DFT results

hexagonal ZrMoN2 [No. 187] by PET-MAD-S 1.6 (machine-learned potential) → c44 142.3 GPa, Γ-point frequency of the computational cell's topmost phonon branch 630.0 cm^-1
monoclinic TiWV2O8 [No. 3], (1,1) superlattice by PBEsol → volume per atom 10.2 A^3/atom
tetragonal CsKAl2F8 [No. 115], (2,2) superlattice by r2SCAN → volume per atom 17.2 A^3/atom
rhombohedral Mo2TeSSe2 [No. 160], (1,1) superlattice by r²SCAN+rVV10 (remark: doubtful: it includes the strain energy of another functional's geometry) → ΔEf -0.66 eV/atom